DFT-r2SCAN run on Ca3Pt2Ga2 [Pbcm, No. 57] finished: V/N = 22.3 Å3/atom
DFT-r2SCAN run on MgBe2Se3 [Cmc2_1, No. 36] finished: V/N = 19.9 Å3/atom